crystal	symmetry	system	theory	near-Fermi-level density of states (DOS, window half-width ≈ 0.4 eV) [states/eV per atom]
PdAuAg6	P-6m2	Zn substituting for Au, 1 in 6	DFT-PBEsol	0.270
CTi₂	I4₁/amd	N dopant on a C site, 1 in 8	OFR2	0.535
Sr2AuAl7	P4mm	Ga substituting for Al (site 1 of 5), 1 in 28	DFT-r2SCAN	0.278
beta-SiZr	-	Hf dopant on a Zr site, 1 in 12	optB88-vdW	0.338
PtCu3	Pm-3m	Pb substituting for Cu, 1 in 24	rMS-RPBEl	0.364
Sc3GeTe2	C2/c	-	SOGGA	0.410
CoPtSe4	-	sheet	DFT-r2SCAN	0.736
Pd2In3	P-3m1	-	DFT (LDA)	0.280